{"formula": "KBiTe2", "sg": "R-3m", "case": "(11-20) surface, 4.5 Å film", "xc": "HSE06 hybrid DFT", "calculated band gap [eV]": 2.25}
{"formula": "alpha-Sr₃P₂O₈", "sg": "R3̄m", "xc": "optB88-vdW", "calculated band gap [eV]": 5.72}
{"formula": "GaAlBaSe₄", "sg": "Ama2", "xc": "HSE06 hybrid DFT", "calculated band gap [eV]": 3.40}
{"formula": "In8Te2Se3S3", "sg": "Cm", "xc": "HISS", "calculated band gap [eV]": 1.47}
{"formula": "CsIF", "sg": "I4/mmm", "case": "(110) surface, 12.3 Å film", "xc": "HSE06 hybrid DFT", "calculated band gap [eV]": 3.26}
{"formula": "In₃Y₂La", "sg": "P4/mmm", "case": "(110) surface plane, 5.3 Å film", "xc": "r2SCAN meta-GGA", "calculated band gap [eV]": 0.00}
{"formula": "InTi₃", "case": "thin film exposing the (001) face, about 10 Å thick ({10-10} on the underlying hexagonal axes)", "xc": "HSE06 hybrid DFT", "calculated band gap [eV]": 0.00}
{"formula": "Ni₄Pt₄Co₅", "sg": "I4/m", "case": "(101) surface plane, 10.2 Å film", "xc": "r2SCAN meta-GGA", "calculated band gap [eV]": 0.00}
{"formula": "VPd7", "sg": "I4/mmm", "case": "(100) surface, 7.7 Å film", "xc": "HSE06 hybrid DFT", "calculated band gap [eV]": 0.00}
{"formula": "CdCaBaPAs", "sg": "Cmc2₁", "xc": "r2SCAN meta-GGA", "calculated band gap [eV]": 1.20}
{"formula": "PtSnZrS₆", "sg": "Cm", "xc": "MS-B86bl", "calculated band gap [eV]": 1.42}
{"formula": "CaSr₃Ge₂S₈", "sg": "C2", "xc": "r2SCAN0", "calculated band gap [eV]": 4.23}